Calculated properties

[PBEsol on HSE06 geometries] HfO2 on InP(001) with In termination, model's only In atom bonded to two O, two P and one H in the InP in a stack (remark: atoms' shifts narrowly missed their lab check; one small model of the interface): initial-state In 3d binding-energy shift (relative to the mean line inside the InP) = -0.61 eV